Q: What does LAK on r2SCAN geometries give for an O atom (bonded to 2 In and 3 Zn at 1.95 to 2.50 Å) in amorphous In-Zn-O with In:Zn = 1:1 (quenched sample no. 4, free of defects) (remark: such values missed their lab check; a learned potential made the glass)?
A: The NQCC C_Q for ¹⁷O is 2.85 MHz.